First-principles data

With r²SCAN, we obtain for BaLa2MgO5 in Immm a conduction-band effective mass along c of 0.58 m0, an electron effective mass along b of 0.97 m0 and an electron effective mass along the a axis of 2.0 m0. With r²SCAN+rVV10, we obtain for AtFHg in P-1 a CB effective mass me* at 18° from the a* direction of 0.12 m0, an electron effective mass at 5° from the b axis of 0.29 m0 and an electron effective mass at 19° from the c axis of 0.32 m0. With r²SCAN, we obtain for CaF6Ru in R-3 an ab-plane effective electron mass of 22 m0 and a conduction-band effective mass along c of 13 m0. With r²SCAN+rVV10, we obtain for Br6CaKY in P-31c an ab-plane effective electron mass of 3.8 m0 and a conduction-band effective mass along c of 15 m0.